Simulation summary

RhAl3 (P4_2/mnm, no. 136), neutral point defect Rh_{Al} (8-fold site), 32-atom simulation cell, Rh-rich chemical potentials by PET-OMAD-S (machine-learned potential) -> defect formation enthalpy ΔHf -1.4 eV